Computed values

We ran DFT-r2SCAN on the (010) surface of Ni3B in Pnma and found that its carbon adsorption energy calculated with the r²SCAN functional is 1.83 eV, its oxygen adsorption energy calculated with the r²SCAN functional is -0.63 eV and its r2SCAN-calculated ΔΔE_ads(C − O) is 2.46 eV.